DFT results

* AuI₅ [C2/c]: r2SCAN+rVV10 mean atoms-in-molecules (AIM) charge on Au 0.12 e, mean atoms-in-molecules (AIM) charge on I -0.02 e
* C₇H₉CuIN [C2/c]: r2SCAN+rVV10 N 2p electron count per atom (filled states) 3.4, band center ε_2p − E_VBM of occupied N states -5.96 eV, H 1s electron count per atom (filled states) 0.6, band center ε_1s − E_VBM of occupied H states -6.58 eV, Cu 3d electron count per atom (filled states) 9.8, band center ε_3d − E_VBM of occupied Cu states -1.29 eV
* Sr2Au4Zn5 [Fmmm]: r²SCAN N(E_F) 0.43 per eV per atom
* ScMgPdZn [F-43m]: r²SCAN shear modulus G 39.4 GPa, Young's modulus 103 GPa, Poisson ratio 0.31, mass density 5.82 g/cc, K 91.9 GPa, Ranganathan–Ostoja-Starzewski anisotropy index 1.1
* Cs5FeO4 [P21/c]: r2SCAN+U+rVV10 average Bader volume per Cs atom 34.3 Å3, average Bader volume per Fe atom 9.7 Å3, average Bader volume per O atom 17.9 Å3
* TmMn6Ga2Sn4 [P6/mmm]: r²SCAN principal EFG component V_zz at the Mn site -4.31 ×10²¹ V/m², manganese electric field gradient (EFG) asymmetry parameter 0.45, absolute value of the nuclear quadrupole coupling constant of manganese 34.4 MHz, Mn NQR frequency ν_NQR (highest line) 9.95 MHz, principal EFG component V_zz at the Ga site -8.53 ×10²¹ V/m², gallium electric field gradient (EFG) asymmetry parameter 0.39
* In₂SeS₂ [I4₁md]: r2SCAN+rVV10 shifted to the HSE06 gap calculated absorption onset relative to the band gap 0.03 eV, direct absorption onset at α = 10 μm⁻¹ 3.80 eV, direct optical absorption coefficient α at λ = 589 nm 0.00 per μm, theoretical maximum power conversion efficiency of a 0.5 μm thick solar cell from direct absorption 8.0 %
* Ba2Zn2In [Cmmm]: r²SCAN principal EFG component V_zz at the Ba site -2.92 ×10²¹ V/m², barium electric field gradient (EFG) asymmetry parameter 0.12, absolute value of the nuclear quadrupole coupling constant of barium 16.6 MHz, Ba NQR frequency ν_NQR (highest line) 8.34 MHz, principal EFG component V_zz at the Zn site 5.16 ×10²¹ V/m², zinc electric field gradient (EFG) asymmetry parameter 0.69
* La₂IrCu₃Sn₄ [P-4m2]: r²SCAN resistivity–mean free path product along the worst axis 24.6 ×10⁻¹⁶ Ω m²
* Co₅Pt₂ [C2/m]: r²SCAN net magnetization 1.47 μB per atom
* At₄Cl [P1]: r2SCAN+rVV10 mass density 5.93 g/cc, formation energy with SOC -0.082 eV atom⁻¹
* SnGeSe₃ [P-31m]: r2SCAN+rVV10 mean atoms-in-molecules (AIM) charge on Sn 1.04 e, mean atoms-in-molecules (AIM) charge on Ge 0.75 e, mean atoms-in-molecules (AIM) charge on Se -0.60 e